Task: estimate the DD-RSH-CAM result for B on O's site in WO3 (P21/c) (on the 4e site with 2 W neighbours at a mean 1.91 Å) (remark: this charge state isn't settled).
Answer: distance from the B atom to its nearest neighbour, O (charge +5) 1.34 Å, displacement of the B atom from the lattice site (charge +5) 1.69 Å, distance from the B atom to its nearest neighbour, O (charge +4) 1.35 Å and displacement of the B atom from the lattice site (charge +4) 1.84 Å

Q: What does HSE give for B on O's site in HfO2 (Pca21) (on the 4a site with 3 Hf + 1 O neighbours at a mean 2.21 Å)?
A: The distance from the B atom to its nearest neighbour, O (charge +5) is 1.44 Å, the displacement of the B atom from the lattice site (charge +5) is 1.65 Å, the distance from the B atom to its nearest neighbour, O (charge +3) is 1.50 Å, the displacement of the B atom from the lattice site (charge +3) is 1.28 Å, the distance from the B atom to its nearest neighbour, O (charge +2) is 1.47 Å and the displacement of the B atom from the lattice site (charge +2) is 1.32 Å.

Q: What does r²SCAN give for B on Mg's site in MgO (Fm-3m)?
A: The distance from the B atom to its nearest neighbour, O (charge 0) is 1.54 Å, the displacement of the B atom from the lattice site (charge 0) is 0.69 Å, the distance from the B atom to its nearest neighbour, O (charge -1) is 1.38 Å and the displacement of the B atom from the lattice site (charge -1) is 0.64 Å.

Q: What does HSE give for the B_O defect in monoclinic zirconia (P2_1/c, monoclinic) (on the 4e site with 3 Zr + 1 O neighbours at a mean 2.21 Å)?
A: The distance from the B atom to its nearest neighbour, O (charge -1) is 1.51 Å, the displacement of the B atom from the lattice site (charge -1) is 1.21 Å, the distance from the B atom to its nearest neighbour, Zr (charge -3) is 2.17 Å and the displacement of the B atom from the lattice site (charge -3) is 0.99 Å.